Computed values

* an intermediate of the gas-phase ligand exchange NiH(tmeda)Cl + BH3 → NiH2(tmeda) + BH2Cl, triplet, with both the old and the new bonds; tmeda: tetramethylethylenediamine: ωB97X-D3(BJ) r(B–Cl) for the bond made in the reaction 1.98 Å, Mayer bond order of the B–Cl bond formed in the reaction 0.72
* pre-reaction complex of the gas-phase ligand exchange WH3(O)Cl + BH3 → WH4(O) + BH2Cl, 2S+1 = 1: ωB97X-V r(B–Cl) for the bond made in the reaction 3.59 Å, Mayer bond order of the B–Cl bond formed in the reaction 0.00